Computed values

Crystal	Space group	System	Functional	Remark	Result
bixbyite In2O3	Ia-3	Cu on In's site, S6-symmetric In site, neutral, 2 unpaired electrons	HSE06 (partly with r2SCAN force constants) + T-matrix and Boltzmann transport	the same calculation in r2SCAN missed its lab check; leaves out scattering by the defect's spin or reorientation	concentration of defects at which the phonon thermal conductivity at 300 K falls by 10% 3.3e+20 cm^-3
gas-phase oxidative addition WCp2 + HCl → WHCp2Cl	-	-	PBE0-D3(BJ)//ωB97X-D3(BJ)	the same calculation in ωB97M-V missed its lab check on activation energies; strong spin-orbit coupling is left out	activation enthalpy ΔH‡ at 298 K for the triplet pathway from isolated reactants -27.4 kJ/mol
reaction SiCl(NCO)(g) + e⁻ → SiCl⁺(g) + NCO⁻(g) + e⁻	-	-	PBE0-D3(BJ)//ωB97X-D3(BJ)	not checked against measurements	thermodynamic threshold energy at 0 K 8.70 eV
carbon (C)	Fd-3m, no. 227	(Be_C–O_C) defect complex, charge -2, Cs symmetry, atom: the defect's O, with 2 C and 1 Be as neighbours	r2SCAN meta-GGA	-	largest principal self-force constant with all other atoms frozen 39.0 eV/Å²; on-site IFC (intermediate axis, other atoms fixed) 37.5 eV/Å²; self-force constant along the softest principal axis with the rest of the lattice frozen 18.5 eV/Å²